DFT results

Compound, Space group, System, Functional, Remark, Result
Cl⁻ production by DEA to gas-phase ZnCl(NH2) with Zn(NH2) as the neutral fragment, -, -, CCSD(T)//ωB97X-D3(BJ), not checked against measurements, minimum energy thermochemically required for the reaction at 0 K 1.16 eV
zinc-blende BAs, -, chromium atom occupying a boron lattice site (Cr_B), r²SCAN with HSE06 band edges, a further charge may be stable; this method missed its lab check, most positive thermodynamically stable charge state 1 e
O vacancy at the 180° domain boundary on the (100) plane in polar Pca2₁ Hf0.5Zr0.5O2, -, "with the tetragonal pattern reversed and the polar layers in register, cations ordered in planes that alternate along c, charge +2, defect at (0.25, 0.75, 0.25) of the non-polar parent's cell, 3-fold O site, one defect per 51 Å² of wall, wall moving with oxygen crossing the cation plane", r²SCAN on r²SCAN+rVV10 geometries, "not checked against measurements; the wall slides freely from some places; the top may be too high, as the path runs back on itself; a well on the path isn't counted; uncorrected for its images' field, which can attract the wall", "largest overall uphill energy for the domain wall to get past the defect, easier of the two directions 1.259 eV; Ea for domain-wall motion past the defect (overall, hard direction) 1.332 eV"
alpha-Al3Y, -, -, r2SCAN meta-GGA, not checked against measurements, "a-axis ρ₀λ figure of merit in the constant-mean-free-path approximation 26.4 ×10⁻¹⁶ Ω m²; product of bulk resistivity and electron mean free path for current along c, with constant mean free path 11.0 ×10⁻¹⁶ Ω m²; direction-averaged ρ₀λ product (constant mean free path approximation) 18.0 ×10⁻¹⁶ Ω m²"
an isolated pair of neutral Re and Hg atoms, -, "lowest electronic state found, spin-unrestricted", scalar-relativistic r²SCAN, -, mean-square total spin ⟨S²⟩ at a distance of 1 Å 3.76; mean-square total spin ⟨S²⟩ at a distance of 1.1 Å 3.76; mean-square total spin ⟨S²⟩ at a distance of 1.2 Å 3.76; mean-square total spin ⟨S²⟩ at a distance of 1.3 Å 3.76; mean-square total spin ⟨S²⟩ at a distance of 1.4 Å 3.76; mean-square total spin ⟨S²⟩ at a distance of 1.5 Å 3.77
amorphous ternary oxide containing indium and gallium in a mole ratio of 3 to 1, -, "Ga atom (bonded to 4 O; 3.02 Å from the defect) at interstitial H (charge -1; as H on metal; nearest metals In at 1.9 Å, In at 2.0 Å, Ga at 3.0 Å, In at 3.1 Å and In at 3.4 Å)", HSE06 on r²SCAN geometries, such values missed their lab check; a learned potential made the glass; usually not the lowest form at this charge; includes a lasting rearrangement of the glass, gallium-71 quadrupolar coupling C_Q -15.3 MHz
gas-phase dissociative electron attachment e⁻ + GeMe3Br → GeMe3⁻ + Br, -, -, r²SCAN-D4//ωB97X-D3(BJ), not checked against measurements, minimum energy thermochemically required for the reaction at 0 K 2.73 eV
S substituting for one Al atom at a depth of 1.1 Å in Al-terminated Al3Ti(110), -, -, r²SCAN+rVV10 on rescaled rev-vdW-DF2 geometries, the same calculation in rev-vdW-DF2 missed its lab check on pure metals, E_f(S_Al) referenced to H2S(g) − H2(g) and solid Al -0.21 eV; segregation energy E_seg with respect to the same type of site at a depth of 4.0 Å (negative if this site is favoured) 0.16 eV
amorphous In-Ga-Zn oxide (In:Ga:Zn = 5:1:6), -, "In atom (bonded to 5 O; to 6 O without the defect; 3.30 Å from the defect) at an O vacancy (charge 0; the missing O was bonded to 2 In and 1 Ga; nearest metals Ga at 1.5 Å, In at 1.8 Å, Zn at 3.2 Å, In at 3.3 Å and Zn at 3.4 Å)", HSE06 on r²SCAN geometries, "such values missed their lab check, which had only other elements; a learned potential made the glass; includes a lasting rearrangement of the glass", C_Q (e²qQ/h) of ¹¹⁵In -309 MHz
the reaction WO2F2* → WO2F* + F* on Si-terminated tetragonal WSi2(112), -, -, harmonic transition-state theory on optB88-vdW//rev-vdW-DF2, "the same calculation in rev-vdW-DF2 missed its lab check on barriers; the barrier may be too low, as DFT didn't follow the whole path", "log10 kf(200 °C) in s⁻¹ 8.5; log10 kf(300 °C) in s⁻¹ 9.2; log10 kf(400 °C) in s⁻¹ 9.7; log10 of the reverse rate constant in s⁻¹ at 300 °C, per site at unit coverages 2.4; base-10 logarithm of the reactive sticking coefficient at 300 °C 0.0"
gaseous ZrI2, -, name: zirconium diiodide, B2GP-PLYP-D3(BJ)//ωB97X-D3(BJ), "the singlet is spin-contaminated, so the true gap is probably about twice this", relative electronic energy of the singlet (triplet = 0) 0.15 eV
wet-etch step in which aqueous OH⁻ breaks the Ge-Si bond of the SiGe cluster model GeHF2-SiH3, -, "3 extra explicit H2O, [etchant] = 1 M, associative pathway", ωB97M-V/SMD//B3LYP-D4, "this method missed its lab check; the change with temperature is unreliable; rough, as its top isn't a saddle; ωB97M-V's barriers for Ge and SiGe are far above those from measured etch rates", "Gibbs free energy of activation ΔG‡ at 80 °C for the greatest climb from the reactants or any previously reached minimum 131.3 kJ mol⁻¹; log10 k (Eyring, per bond, k in s⁻¹, 80 °C, 1 M etchant) -6.6"
the fcc Rh(111) / L12 Al3Sc(111) junction, -, "listed from the bottom up, matched at 13:3 surface cells, strained by up to 1.7%, each crystal's close-packed rows turned from the last one's by 16°", PBEsol + Landauer transport, the same calculation in r2SCAN missed its lab check on sharp joins of pure metals; an idealized interface, "areal resistance 1.27 fΩ m²; mean reflection coefficient for electrons arriving from the bottom Rh layer 80.7 %; mean electron reflection probability, upper Al3Sc side 24.6 %; Landauer G/A 0.4143 ×10¹⁵ S/m²"
(2×2)-O_fcc/Ir(111) at θ_O = 0.25, -, "C atom (in C3H5O; bonded to O and C, and to O of the surface) of reacted EtCOOH (split into C3H5O (on Ir and O) and OH (on Ir)), surface coverage 0.98 nm⁻²", RPBE ΔSCF on r²SCAN+rVV10 geometries, "its lab check passed, but had no case like this; other products may be lower", "C 1s core-level binding energy (CLBE, Fermi-level reference, aligned to one measured peak) 286.79 eV"
perovskite CaHfO3, -, "(001) film at -3% biaxial strain, space group P21/m", HSE06 on r²SCAN+rVV10 geometries, not checked against measurements, theoretical VBM–CBM gap 6.14 eV
gaseous RhF(CO)2, -, name: dicarbonylfluororhodium, CCSD(T)//ωB97X-D3(BJ), not checked against measurements, ionisation energy (vertical) 9.77 eV; adiabatic IE 9.56 eV; vertical EA 1.54 eV; adiabatic electron affinity 2.03 eV; first VDE of the corresponding monoanion 2.54 eV
low-density a-InGaZnO4 (ρ = 5.24 g/cm³), -, "In atom (bonded to 6 O; to 5 O without the defect; 3.64 Å from the defect) at interstitial H (charge -1; as a hydroxyl; nearest metals Zn at 2.5 Å, Ga at 2.5 Å, In at 2.6 Å, In at 2.7 Å and Zn at 3.0 Å)", r2SCAN meta-GGA, "such values missed their lab check, which had only other elements; a learned potential made the glass; metals trap two of the electrons, and in HSE06 such forms are almost never as stable as charge +1; includes a lasting rearrangement of the glass; the sign means little, as η is near 1", C_Q (e²qQ/h) of ¹¹⁵In -193 MHz; electric-field-gradient (EFG) asymmetry η 0.95
isolated O⁰–Ru⁰ atom pair, -, "lowest potential curve found, separated-atom asymptote set to zero", scalar-relativistic PBE0, not checked against measurements, interaction energy ΔE_int at 0.45 Å 955.8 eV; interaction energy ΔE_int at 0.5 Å 708.2 eV; interaction energy ΔE_int at 0.6 Å 386.0 eV; interaction energy ΔE_int at 0.7 Å 207.1 eV; interaction energy ΔE_int at 0.8 Å 112.1 eV; interaction energy ΔE_int at 0.9 Å 60.96 eV
oxygen-vacancy–fluorine complex near the interface of an amorphous Al2O3 film on amorphous SiO2, -, "in the amorphous Al2O3, 1.2 Å away from interface 1", HSE06 hybrid DFT, one site in one model; shallow levels aren't counted, equilibrium charge state over the entire bandgap of amorphous Al2O3 1 e
the aqueous oxidation of the Ge-H bond of Ge(GeH3)2F-H (a cluster model of germanium) by peracetic acid, -, "3 further explicit waters, etchant at 1 mol/L, multistep oxidation", r²SCAN-D4/SMD//B3LYP-D4, "this method missed its lab check; B3LYP-D4 and ωB97M-V disagree, so the saddle may be misplaced; ωB97M-V's barriers for Ge and SiGe are far above those from measured etch rates", "Gibbs free energy of activation ΔG‡ at 25 °C for the greatest climb from the reactants or any previously reached minimum 61.1 kJ mol⁻¹; log10 k (Eyring, per bond, k in s⁻¹, 25 °C, 1 M etchant) 2.1"
•Si≡C3 defect near the interface of SiO2 on polar-face 4H-SiC in model 3, -, "0.6 Å into the 4H-SiC from interface 1, the Si face, (0001), of 4H-SiC against SiO2, total charge 0, reaction: Si• + H2 → Si-H + H", HSE06 + transition-state theory with a kT/h prefactor, "one path at one site in one model; the released atom ends up bonded, not free; the reactants have a lower arrangement; this method missed its lab check", log10 of the ZPE-corrected forward rate constant in s⁻¹ at 125 °C 8.7; log10 of the ZPE-corrected forward rate constant in s⁻¹ at 400 °C 10.6
MoBr4 adsorbed on Mo/Si-terminated tetragonal MoSi2(110), -, -, rev-vdW-DF2, -, minimum adsorbate–surface Mo–Si distance 2.50 angstrom; shortest Mo-Mo bond length at the adsorbate/surface interface 3.11 angstrom; minimum adsorbate–surface Br–Mo distance 2.66 angstrom; minimum adsorbate–surface Br–Si distance 2.89 angstrom; maximum Mo-Br bond length within the adsorbate 2.66 angstrom
amorphous In-Ga-Zn oxide (In:Ga:Zn = 10:1:1), -, "O atom (bonded to 3 In at 2.08 to 2.15 Å), defect-free, quenched sample 1", LAK on r²SCAN geometries, such values missed their lab check; a learned potential made the glass, oxygen-17 quadrupolar coupling C_Q 3.18 MHz
zinc-blende Ge0.5Si0.5, -, "beryllium atom occupying a germanium lattice site (Be_Ge), ordered approximant, net defect charge -2 e, 1×10²⁶ defects/m³, e-ph scattering omitted", r²SCAN + T-matrix and Boltzmann transport, "this method missed its lab check on dopants that give free carriers; the real, disordered material conducts heat much less well", lattice contribution to thermal conductivity at 300 K including boundary scattering with Lb = 20 nm 8.53 W/(m K); lattice contribution to thermal conductivity at 300 K including boundary scattering with Lb = 100 nm 20.0 W/(m K); lattice contribution to thermal conductivity at 300 K including boundary scattering with Lb = 1000 nm 44.0 W/(m K)
atomic silicon adsorbed as a layer on Co/Si-terminated CoSi(100), -, A = 1.17 nm², rev-vdW-DF2, not checked against measurements; at best metastable in rev-vdW-DF2, "integral formation energy per adsorbate at 16.2 nm⁻², SiH4(g)/H2(g) references -0.29 eV"
a-SiO2 slab with 4.1 surface OH per nm², -, "reaction [C2H3O2]* + WF6 → F* + [C2H3O2]WF5 at a full inhibitor layer of acetic acid (bound by AcOH + OH* → C2H3O2* + H2O; 3.4 per nm²), less one molecule per cell,, 10 Pa gas pressure, 1.45 nm² cell", transition-state theory on HSE06-D3(BJ)//r²SCAN+rVV10, not checked against measurements; an unconfirmed saddle; one patch of a glass that a learned potential made; the slab has a lower form; with estimated vibrations, "log10 of the surface reaction rate constant relative to the adsorbed state, k in s⁻¹, T = 400 °C 2.9"
"the aqueous conversion of [Bi(C2H3N3)(H2O)7]³⁺ (square antiprismatic, singlet, ligand bound by 1 ring N, protonated at ring N) to [Bi(C2H3N3)(H2O)8]³⁺ (capped square antiprismatic, singlet, ligand bound by 1 ring N, protonated at ring N)", -, "balanced by liquid water; ligand, in any protonation state: 1,2,4-triazole", PBE0-D3(BJ)/SMD//B3LYP-D4 with no outer waters, not checked against measurements, standard Gibbs free energy change at 25 °C 19.0 kJ mol⁻¹
dissociation of gaseous CF2CFCF2 into C2F3 and CF2, -, parent molecule: pentafluoroallyl radical, ωB97M-V//ωB97X-D3(BJ), not checked against measurements, BDE(0 K) 3.27 eV
β-Si3N4, P63/m, "phosphorus atom occupying a nitrogen lattice site (P_N), charge +2, on the N site with 3 Si at 1.73 Å, atom: N with 1 P at 1.85 Å and 3 Si at 1.92 Å, 1.8 Å from the defect", HSE06 ΔSCF on r²SCAN geometries, such values missed their lab check, ΔEB(N 1s) relative to the same site in the perfect lattice 3.32 eV; ΔEB(N 1s) relative to the perfect-crystal N site average 3.02 eV
cleavage of the Si-Si bond in the Si model cluster Si(SiH3)(OH)2-SiH3 by HO2⁻ in aqueous solution with retention of the anion's O-O bond, -, "3 extra explicit H2O, [etchant] = 1 M, associative pathway", B3LYP-D4/C-PCM, this method missed its lab check, rise in G at 25 °C evaluated between the same two points as the ωB97M-V barrier 41.3 kJ mol⁻¹
the product complex of the gas-phase protolysis Al(CH3CH(CH3)O)(CH3)2 + HCl → Al(CH3)2Cl + CH3CH(CH3)OH, -, singlet, r²SCAN-D4//ωB97X-D3(BJ), not checked against measurements, 298 K enthalpy referenced to the isolated reactants -132.5 kJ mol⁻¹
"layered hexagonal AlN doped with 16.7 cat% B, held flat", -, "in-plane lattice fixed to that of wurtzite (0001) at -3% biaxial strain, one Al40B8N48 special quasirandom structure", DFT-LDA, not checked against measurements, relative energy (wurtzite film = 0) 489.0 meV per formula unit